crystal; symmetry; functional; remark; formation energy [eV per atom]
orthorhombic Ni6Nb5Ti; #71; PBEsol; -; -0.21
orthorhombic Ga2Ag5Ba; #71; WC; doubtful: it includes the strain energy of another functional's geometry; -0.17
orthorhombic ZrSe5; #63; LDA; -; -0.71
Ba3SrPt4Te4; C2/m; PBEsol; -; -1.11
orthorhombic WSSe; #62; rMS-RPBEl; doubtful: it includes the strain energy of another functional's geometry; -0.56
orthorhombic Pd2Pt2La4As3P; #44; MACE-MPA-0 (machine-learned potential); -; -1.31
monoclinic Au3Ba4; #12; r2SCAN; -; -0.67
Ru4Ir5; I4/mmm; r2SCAN; -; -0.03